1. Al_W with an adjacent Se vacancy in freestanding single-layer 2H-WSe2: r²SCAN+rVV10 (remark: not checked against measurements) pairing energy (neutral defects, positive if bound) 1.11 eV